PBE0 predicts that a neutral vacant tellurium site (4-fold site) in MgY2Te4 [P-6m2] (28-atom cell) has a calculated widest gap near the Fermi level of 2.088 eV and a calculated gap between filled and empty levels of 2.088 eV. As measured, Mg0.5Zn0.5O (alloy) has a band gap of 4.5 eV (film, metastable solid solution). HSE06@PBE predicts that a neutral vacant oxygen site (site 4 of 6) in MgZnO2 [P3m1] (36-atom cell) has a calculated widest gap near the Fermi level of 1.437 eV and a calculated gap between filled and empty levels of 0.960 eV. DFT-LDA predicts that a neutral O vacancy (next to 2 Li) in LiBiO2 [Pmm2] (under +4.5% of biaxial strain in the (100) plane (on the ordered crystal's own axes), 32-atom cell) has a calculated widest gap near the Fermi level of 1.211 eV and a calculated gap between filled and empty levels of 0.000 eV. As measured, undoped Ta2O5 (phase not stated) has a band gap of 4.2 eV (300 K). HSE03 predicts that phosphorus incorporated on the oxygen sublattice (site 1 of 3) in ditantalum pentoxide [Cmmm] (20% P) (remark: doubtful) has a calculated widest gap near the Fermi level of 0.412 eV. WC gives zinc incorporated on the lithium sublattice (9-fold site) in hexagonal trilithium phosphide [P6_3/mmc] (under +2% of biaxial strain in the (0001) plane, 1 in 54) a calculated widest gap near the Fermi level of 0.560 eV and a calculated gap between filled and empty levels of 0.000 eV. r²SCAN predicts that titanium incorporated on the lutetium sublattice in LuH3O3 [P6_3] (1 in 4) has a calculated widest gap near the Fermi level of 3.458 eV and a calculated gap between filled and empty levels of 0.354 eV. GGA-PBE predicts that W substituting for Nb in rhombohedral KNbO3 [R3m] (1 in 7) has a calculated widest gap near the Fermi level of 1.557 eV and a calculated gap between filled and empty levels of 0.000 eV. HSEsol gives a neutral vacant gold site in Cs4Au6S5 [P31m] (30-atom cell) a calculated widest gap near the Fermi level of 2.433 eV, a calculated gap between filled and empty levels of 0.213 eV, a net spin moment of the cell of 1 μB and a largest spin moment on one atom of 0.270 μB. r²SCAN+rVV10 gives gallium incorporated on the tin sublattice (site 2 of 2) in Zr2Sn2S7Se [P3m1] (1 in 6) a calculated widest gap near the Fermi level of 0.793 eV and a calculated gap between filled and empty levels of 0.000 eV. HSE06@PBE predicts that Ga3AlP4 [P-4m2] has a calculated widest gap near the Fermi level of 2.274 eV and a calculated gap between filled and empty levels of 2.274 eV. Experimentally, undoped GeO2 (rutile, P42/mnm) has an optical gap of 5.35 eV (direct-allowed transition). HSE06@PBE gives nitrogen incorporated on the oxygen sublattice in alpha-PbO2-type germanium(IV) oxide (1 in 16) a calculated widest gap near the Fermi level of 3.305 eV, a calculated gap between filled and empty levels of 3.305 eV, a net spin moment of the cell of 1 μB and a largest spin moment on one atom of 0.301 μB. HSE predicts that indium incorporated on the manganese sublattice in a sheet of MnNiCl4 (25% In) (remark: doubtful) has a calculated widest gap near the Fermi level of 2.840 eV. HSE predicts that Ga2Te2S [Cc] has a calculated widest gap near the Fermi level of 1.607 eV and a calculated gap between filled and empty levels of 1.607 eV. PBE0 predicts that a neutral vacant oxygen site (next to 1 Ta) in ScPb2TaO6 [Amm2] (30-atom cell) has a calculated widest gap near the Fermi level of 1.877 eV and a calculated gap between filled and empty levels of 1.693 eV. As measured, Ba0.5Sr0.5TiO3 (alloy, Pm-3m) has an optical gap of 3.05 eV (film, spin-coated at 5500 rpm on Si, annealed at 850 C, Tauc plot from reflectance). HSE03 gives F substituting for O (site 2 of 4) in BaSrTi2O6 [Amm2] (8.33% F) a calculated widest gap near the Fermi level of 2.950 eV and a calculated gap between filled and empty levels of 0.000 eV. WC predicts that InGaAlP3 [P3m1] has a calculated widest gap near the Fermi level of 0.855 eV and a calculated gap between filled and empty levels of 0.855 eV.